At the r²SCAN molecular dynamics level, one impact of a neutral 50 eV Ar atom on β-Si<sub>3</sub>N<sub>4</sub> (0001) face with 6.0 Si–H/nm² plus 6.0 NH/nm² (normal incidence, impact parameter 0.10 Å to H (0.6 Å above the top) and 0.53 Å to N (0.2 Å below the top), slab at 0 K) (remark: one trajectory, not a mean) shows a largest recoil energy imparted to any one hydrogen atom of the target of 5.84 eV.